Calculated properties

We ran DFT (r2SCAN) on single-layer CuInP2Se6 with the CuInP2S6 structure (-2% isotropic in-plane strain, all dipoles reversed in unison, cell fixed along the path) (remark: not checked against measurements) and found that its switching barrier is 99.28 meV per 10-atom cell.
When palladium on the aluminum site in alpha-aluminium oxide (q = -2, S = 1/2, approximately C1 symmetry) is calculated with DD-PBE0 on HSE06 geometries, the net spin on all the Al atoms is 0.00 electrons, the net spin on all the O atoms is 0.19 electrons and the net spin on all the Pd atoms is 0.81 electrons.
We ran r2SCAN on r2SCAN+rVV10 geometries on a free-standing (010) slab of nonpolar orthorhombic (Pbcn) Hf0.5Zr0.5O2 with 6 cation layers (indexed using lattice parameters 4.9, 5.7 and 5.2 Å, alternating planes of hafnium and zirconium, uptake of 1 H2O per 26 Å² cell on each face) (remark: not checked against measurements; it may have no barrier to the lower form; sensitive to the arrangement of H; only metastable) and found that its magnitude of the difference between its faces' vacuum levels is 0.53 eV.
We ran RPBE//rev-vdW-DF2 on the reaction Zr(MeCp)2* → Zr(cyclo[C(CH3)CHCCHCH])(MeCp)* + H* on Al-terminated D023-ZrAl3(110) (remark: the barrier may be too low, as DFT didn't follow the whole path) and found that its activation barrier from the adsorbed reactant is 0.82 eV.
When substitutional sodium in carbon (#227) (charge -1, spin 1, about C2v symmetry, nucleus: C with 4 C at 1.47 to 1.55 Å, 1.47 Å from the atom with the most spin, mean of 6 alike) is calculated with DD-PBE0 on HSE06 geometries, the isotropic ¹³C hyperfine coupling a is -10.9 MHz, the axial ¹³C hyperfine coupling b (A∥ = a + 2b) is -0.60 MHz and the net spin on the atom (in its Voronoi cell) is -0.002 electrons.
We ran r2SCAN+rVV10 with PBEsol's Born charges and ε∞ on perovskite NaTaO3 ((110) film at -2% biaxial strain, space group Pnma, pseudocubic axes a ≤ b, single domain at 0 K and fixed strain) (remark: this method missed its lab check; the soft mode is very sensitive to the pseudopotentials) and found that its permittivity between fields of ±1 MV/cm (normal to the film) is 136, its polarization induced by 1 MV/cm (normal to the film) is 11.93 μC/cm² and its energy density stored at 1 MV/cm (normal to the film) is 5.49 J/cm³.
We ran PBE0-D3(BJ)/SMD//B3LYP-D4 on the aqueous reaction SnF3-OSi(OH)3 + H3PO4 (Sn–O cleavage, Sn silicate cluster model) (3 extra explicit H2O, [etchant] = 1 M, incoming ligand coordinates to the metal first) (remark: this method missed its lab check; the change with temperature is unreliable; the metal has fewer neighbors than in many solids, so may react far more easily than its film; the metal may hold too few waters; ωB97M-V's barriers on metals are below measured ones; forms with a further bridge, which can be much lower, were left out) and found that its log10 of the Eyring rate per bond in s⁻¹ (80 °C, 1 mol/L of etchant) is 2.9 and its log10 of the Eyring rate per bond in s⁻¹ (160 °C, 1 mol/L of etchant) is 4.7.
When CCC adsorbed on Ru(10-15) precovered with 14.8 O per nm² (1.35 nm² cell) is calculated with r2SCAN+rVV10//rev-vdW-DF2 (remark: the same calculation in rev-vdW-DF2 missed its lab check on clean surfaces; the surface itself rearranges; the layer rearranges into a higher form than its reference, and a lower one may exist; the search may have missed a lower arrangement of the layer), the change in adsorption energy from the clean surface (positive if weaker) is 3.83 eV.
We ran r2SCAN+rVV10 on an F atom (bonded to Si; one of 2 alike) of intact adsorbed SiF2 on silicon (100) surface (2×1) whose dimers each carry one hydrogen atom and one OH group, with all the groups on the same side of the row (surface concentration Γ = 0.85 nm⁻²) (remark: the surface is metastable, as it has a lower form; at best metastable, as a reacted form is lower) and found that its bond length F-Si is 1.65 Å and its height above the adsorbate-free surface's top heavy atom is -0.2 Å.
We ran r2SCAN+rVV10 on one NH3 molecule in amorphous-phase TiSi2O6 (at one cell's bottleneck, in a ring of 1 Ti, 7 Si and 8 O atoms, centred 1.71 Å from the nearest atom of the undisturbed glass, closest contact H to O 1.98 Å, at the transition state) (remark: a learned potential made the glass; a lower path may be missing) and found that its Bader charge of the molecule is 0.03 e, its longest bond length in the molecule is 1.020 Å, its largest displacement of an atom of the glass is 1.14 Å and its strain energy of the glass is 0.64 eV.
When an O dangling bond, one Si back-bond, near the SiO2/Si(110) interface (5.7 Å into the amorphous SiO2 from interface 1, total charge 0, reaction: O-H → bare O + H on a nearby anion) is calculated with HISS (remark: one path at one site in one model; not checked against measurements), the forward barrier is 2.73 eV, the reverse barrier is 0.14 eV and the reaction energy (final less initial state) is 2.59 eV.
We ran r2SCAN+rVV10//rev-vdW-DF2 on the elementary step *N2O → *N2 + *O on Ir(111) in the presence of 1.9 adsorbed MeCp per nm² (supercell area of 1.61 nm²) (remark: the same calculation in rev-vdW-DF2 missed its lab check on clean surfaces' barriers; the clean surface's cell may differ in width) and found that its energy of the transition state less that on the clean surface, both relative to the gas is -0.30 eV.